{"compound": "HfZr2TiO8", "space_group": "P2", "system": "at 3 GPa", "method": "DFT (PBEsol)", "lattice parameter a [Å]": 5.541, "unit-cell parameter b [Å]": 5.551, "c-axis length [Å]": 5.828, "mass density [g/cm³]": 5.639, "mean nearest-neighbour distance [Å]": 1.992, "distance from oxygen to the closest atom in its first coordination shell [Å]": 1.943}
{"compound": "HfNiSi2", "space_group": "Pmn21", "system": "-1.5% uniaxial strain along [100]", "method": "MACE-MPA-0 (machine-learned potential)", "strain energy per atom [meV atom⁻¹]": 1.666, "axial stress under uniaxial loading (tensile positive) [GPa]": -2.611}